Computed values

Ti at the Σ13 (510)[001] symmetric tilt grain boundary in fcc Al, Al-site substitution at the site of greatest compression, GB area per solute 1.22 nm²
functional: r2SCAN
remark: this method missed its lab check; may depend on the cell's size
segregation energy from a substitutional site in bulk Al (negative if bound): 0.47 eV